Calculations on [In(C₃H₁₁N₂)(OH)(H₂O)₄]³⁺(aq) (octahedral, singlet, ligand bound by 1 amine N, protonated at amine N; ligand, in any protonation state: 1,3-diaminopropane) with ωB97M-V/SMD//B3LYP-D4 with no outer waters yield a HOMO energy of -11.175 eV, a LUMO energy (may be a diffuse state) of -0.010 eV, a continuum solvation energy of -1743.4 kJ/mol and a dipole moment (about the center of mass) of 6.47 D.
Calculations on the [Zn(C₁₀H₁₂N₂O₈)]²⁻ dianion in the aqueous phase (distorted octahedral, singlet, ligand bound by 2 amine N and 4 carboxyl O; ligand, in any protonation state: ethylenediaminetetraacetate) with ωB97M-V/SMD//B3LYP-D4 with no outer waters yield a HOMO energy of -8.914 eV, a LUMO energy (may be a diffuse state) of 0.863 eV, a continuum solvation energy of -767.0 kJ/mol and a dipole moment (about the center of mass) of 18.84 D.
With ωB97M-V/SMD//B3LYP-D4 with no outer waters, we obtain for the neutral complex [Zr(C₂O₄)(OH)₂(H₂O)₃] in water (pentagonal bipyramidal, singlet, ligand bound by 2 carboxyl O; ligand, in any protonation state: oxalate) a HOMO energy of -9.997 eV, a LUMO energy (may be a diffuse state) of 0.565 eV, a continuum solvation energy of -281.2 kJ/mol and a dipole moment of 24.12 D.
Calculations on [Cd(H₃SiO₄)(H₂O)₅]⁺ in aqueous solution (octahedral, singlet, ligand bound by 1 O, protonated at O ×3; ligand, in any protonation state: silicate) with ωB97M-V/SMD//B3LYP-D4 with no outer waters yield a HOMO energy of -10.576 eV, a LUMO energy (may be a diffuse state) of 0.272 eV, a continuum solvation energy of -367.1 kJ/mol and a dipole moment (about the center of mass) of 12.10 D.